Computed values

## monoclinic double perovskite Sr2CoWO6(10-1) surface, O-terminated, with O and O beneath, from the bulk band edges
HSE06 results
E_vac − E_VBM: 6.4 eV

## MgZn4O5 (space group P3m1), (10-10) surface, ending in Zn5O5 over Mg2Zn3O5, from the bulk band edges
r2SCAN results
E_vac − E_VBM: 6.2 eV

## Ag2SiS3 (space group Cmc21), (100) surface, ending in AgS over SiS, from the bulk band edges
r2SCAN results
E_vac − E_VBM: 5.8 eV

## LaCuTeSe(112) surface (space group P21/c), terminated by Te (out of La2CuTeSe), with La2CuSe (out of La2CuTeSe) and Se beneath, from the bulk band edges
HSE06 results
E_vac − E_VBM: 5.2 eV

## Ga2GeS(101) surface (space group I-42d), terminated by half a layer of Ga, with S, Ga and S beneath, from the bulk band edges
r2SCAN results
E_vac − E_VBM: 5.0 eV

## CsB5O8 (space group P21/c), (011) surface, ending in B over O, from the bulk band edges
r2SCAN results
E_vac − E_VBM: 7.8 eV

## titanium tin oxide (TiSnO4) (space group I41md), (110) surface plane, terminated by 2 O, with TiSn beneath, from the bulk band edges
r2SCAN results
E_vac − E_VBM: 7.9 eV

## strontium silver fluoride (Sr4AgF10) (space group R-3m), (01-18) surface plane, F-terminated, with Sr beneath, from the bulk band edges
r2SCAN results
E_vac − E_VBM: 5.8 eV

## barium zirconium titanium oxide (Ba4Zr3TiO12) (space group P4/mmm), (101) surface plane, terminated by O (out of ZrO2), with Ba (out of BaO), O (out of TiO2), Ba (out of BaO) and ZrO2 beneath, from the bulk band edges
HSE06 results
E_vac − E_VBM: 5.2 eV

## bismuth indium molybdenum oxide (Bi3InMo2O12) (space group C2/c), (110) surface plane, O-terminated, with O, Mo, half a layer of O, O, O, Bi and Bi beneath, from the bulk band edges
r2SCAN results
E_vac − E_VBM: 8.3 eV

## AlSbO4(100) surface (space group I41md), O-terminated, with AlSbO2 beneath, from the bulk band edges
HSE06 results
E_vac − E_VBM: 9.1 eV

## magnesium aluminum oxide (MgAl4O7) (space group C2/c), (001) surface plane, O-terminated, with 2 O beneath, from the bulk band edges
r2SCAN results
E_vac − E_VBM: 8.4 eV

## tin vanadium oxide (SnVO4) (space group Cmmm), (110) surface plane, O-terminated, with V beneath, from the bulk band edges
HSE06 results
E_vac − E_VBM: 8.0 eV

## neodymium manganese aluminum sulfide (Nd3MnAlS7) (space group P63), (11-20) surface plane, Nd-terminated, with NdS2 beneath, from the bulk band edges
r2SCAN results
remark: 4f levels left out
E_vac − E_VBM: 4.0 eV

## Mn(OH)Cl(100) surface (space group Pnma), terminated by Cl (out of OHCl), with Mn, OH (out of OHCl), OHCl, Mn, Mn, OHCl and OHCl beneath, from the bulk band edges
r2SCAN+U+rVV10 results
E_vac − E_VBM: 7.3 eV

## ThTe2I2 (space group C2/m), (110) surface, ending in I over Te, from the bulk band edges
r2SCAN+rVV10 results
E_vac − E_VBM: 6.0 eV